DFT results

gas-phase ion-pair formation e⁻ + AsMe2(SiMe3) → AsMe(SiMe3)⁺ (rearranged) + CH3⁻ + e⁻
functional: PBE0-D3(BJ)//ωB97X-D3(BJ)
remark: not checked against measurements
minimum energy thermochemically required for the reaction at 0 K: 9.85 eV

amorphous In-Ga-Zn-O (In:Ga:Zn = 3:1:1), H atom (neighbours Zn at 1.66 Å (which has 4 O), In at 2.15 Å (5 O), In at 2.36 Å (5 O); nearest O at 2.42 and 2.47 Å) at an O vacancy with one H 2.9 Å away (charge 0; as H on metal; the missing O was bonded to 2 In, 1 Ga and 1 Zn; the metals nearest to the vacant site are Ga at 1.6 Å, In at 2.2 Å, In at 2.3 Å, Zn at 2.4 Å and Ga at 3.2 Å)
functional: LAK on r2SCAN geometries
remark: a learned potential made the glass; the structure isn't a minimum in HSE06; it may ionize in a larger cell; this form is never the stable one in HSE06
integrated s spin density within the atom's PAW sphere: 0.012 electrons

an extra Ag atom in amorphous Ga2O3, charge +2, Fermi level at mid-gap, mean over cells' lowest sites
functional: HSE06 on r2SCAN geometries
remark: not checked against measurements; a learned potential made the glass
incorporation energy relative to an isolated Ag atom: -1.56 eV

bilayer of GaSe-type GaInSe2 (Se-Ga-In-Se from the bottom) on ZrSe2 midway between AbC AccA and AbC BaaB stacking, stacking order: bottom → top, anions: uppercase, in-plane lattices: strained to match
functional: r2SCAN+rVV10
remark: not checked against measurements
energy relative to AbC AccA stacking: 20.82 meV per unit cell
vertical distance between the nearest atomic planes of adjacent layers: 3.306 angstrom
electrostatic potential difference (vacuum above minus vacuum below): -249.0 mV

the aqueous cleavage of the Si-O bond of Si(OH)2F-OSi(OH)3 (a cluster model of SiO2) by H3PO4 with H3O⁺, 3 further explicit waters, etchant at 1 mol/L, its parts already together, associative path
functional: ωB97M-V/C-PCM//B3LYP-D4
remark: this method missed its lab check
free energy of the pre-reaction complex with respect to the isolated reactants at 25 °C: 17.9 kJ mol⁻¹
free energy of the Si–O bond-forming transition state TS1 relative to the isolated reactants at 25 °C: 58.7 kJ mol⁻¹
Gibbs free energy of the second transition state (H transfer) relative to the separated reactants at 25 °C: 74.7 kJ mol⁻¹
G_rel of intermediate 2 (adduct, 25 °C, reference: reactants at infinite separation): 61.6 kJ mol⁻¹
G_rel of the 3rd TS (Si-O bond-breaking step, T = 25 °C, zero at isolated reactants): 62.7 kJ mol⁻¹

clean (110) surface of molybdenum, Si atom (bonded to 3 H, and to 3 Mo of the surface) of intact adsorbed SiH3, at a coverage of 0.89/nm²
functional: r2SCAN ΔSCF on r2SCAN+rVV10 geometries
remark: not checked against measurements; at best metastable, as a reacted form is lower
shift in Si 2p3/2 core ionisation energy (binding energy plus adsorbate-free surface work function) relative to silicon attached to 4 H in SiH₄ gas: -2.79 eV
Si 2p3/2 binding-energy shift excluding final-state relaxation, with the pre-adsorption surface work function added (reference: Si bonded to 4 H in gas-phase SiH₄): 1.00 eV
final-state (FS) term of the Si 2p3/2 CLS (ref. Si bound to 4 H in SiH₄ gas, adsorbate-free surface WF added): -3.79 eV

hexagonal ruthenium (Ru) (space group P6₃/mmc), random substitution of ruthenium by zirconium, defect-to-lattice-site ratio 6.2:100
functional: DFT-PBEsol
N(EF): 0.83 states/(eV atom)

bare (10-10) face of beta-Si₃N₄, O atom (bonded to 2 O) of intact adsorbed O3, at a coverage of 0.76/nm²
functional: r2SCAN+rVV10
remark: a bond of the surface opens
bond distance R(O–O): 1.47 angstrom
vertical distance above the highest heavy atom of the adsorbate-free surface: 2.1 angstrom

reaction cyclo[CCHCHCHCH]* → CHCHCHCHC* on Al/Cu-terminated η2-CuAl(001) (axes b < c < a)
functional: RPBE//rev-vdW-DF2
remark: not checked against measurements
ΔE_rxn (species adsorbed separately): 0.93 eV

gaseous Cr(CO)5(OH2), name: aquapentacarbonylchromium
functional: B2GP-PLYP-D3(BJ)//ωB97X-D3(BJ)
remark: not checked against measurements; the double hybrid and the other functionals disagree
IP_vert: 8.51 eV
first adiabatic ionization energy: 8.28 eV

one N atom on suspended 1H-WS₂ monolayer with a closest-spaced top–bottom pair of S vacancies
functional: transition-state theory on HSE06-D3(BJ) on r2SCAN+rVV10 geometries
remark: not checked against measurements; bonds of the sheet break open; only between two bound sites, not for getting free; leaving the opening costs more; rough, by a factor of ten or more; no tunnelling
log10 of the rate constant in s⁻¹ for crossing the barrier through the sheet from the landing site at 25 °C: 7.6
log10 of the rate constant in s⁻¹ for crossing the barrier through the sheet from the landing site at 400 °C: 10.7

wurtzite AlN co-doped with Ca (8.33% of cation sites) and Zr (8.33% of cation sites), (0001) epitaxial film, biaxial strain of +3%, alloy modelled by one Al₄₀Ca₄Zr₄N₄₈ SQS, spatially uniform P reversal passing through hexagonal BN-like layers
functional: DFT-PBEsol
remark: the same calculation in r2SCAN+rVV10 missed its lab check; real films switch at far lower fields
intrinsic coercive field for forward switching, from the steepest slope of the energy path: 15.8 MV/cm
backward-switching intrinsic Ec, from the steepest gradient of the energy–polarization path: 15.4 MV/cm